Task: estimate the one-shot HSE06 on r²SCAN+rVV10 orbitals and geometries result for a free-standing (110) slab of tetragonal (P42/nmc) ZrO2 with 2 cation layers (indexed on a 3.6 × 3.6 × 5.2 Å cell, bare, held to its symmetry) (remark: not checked against measurements; keeps its phase only while its symmetry is held).
Answer: surface energy (mean of both faces) 2.6 J/m² and energy relative to the bulk monoclinic (P21/c) phase 2258.1 meV per cation

Q: What does one-shot HSE06 on r²SCAN+rVV10 orbitals and geometries give for a free-standing (010) film of 7 cation layers cut from monoclinic (P21/c) Hf0.5Zr0.5O2 (Hf and Zr in alternate planes, bare) (remark: not checked against measurements)?
A: The surface energy (mean of both faces) is 1.4 J/m² and the energy relative to the bulk monoclinic (P21/c) phase is 329.0 meV per cation.

Q: What does HSE06 on r²SCAN+rVV10 geometries give for a free-standing (110) slab of tetragonal (P42/nmc) HfO2 with 6 cation layers (indexed on a 3.6 × 3.6 × 5.2 Å cell, with 4 H2O taken up on each face per 26 Å² cell) (remark: the same calculation in r2SCAN+rVV10 missed its lab check)?
A: The surface energy (mean of both faces, relative to the crystal and free H2O at 0 K) is -0.8 J/m².